Computed values

crystal  space group  theory  remark  energy of mixing ΔE_mix (reference states: RbAlO2 and RbGaO2, both in space group Fd-3m) [meV/atom]
AlGa3O8Rb4  #115  DFT (PBE)  doubtful: it includes the strain energy of another functional's geometry  0.110